Task: estimate the r2SCAN on HSE06 geometries result for a K substitutional on Ga (K_Ga) in GaN (charge -1, spin 1/2, about Cs symmetry, nucleus: Ga with 4 N at 1.93 to 1.95 Å, 4.59 Å from the atom with the most spin, mean of 2 alike).
Answer: ⁶⁹Ga quadrupolar coupling constant C_Q -3.52 MHz and net spin within the atom's Voronoi cell 0.004 electrons